DFT results

When SnHfSe₄ (Imm2) is calculated with rev-vdW-DF2, the formation energy is -0.8 eV per atom. When ZrPd2O6 (P-31m) is calculated with mBEEF, the volume per atom is 11 Å3/atom.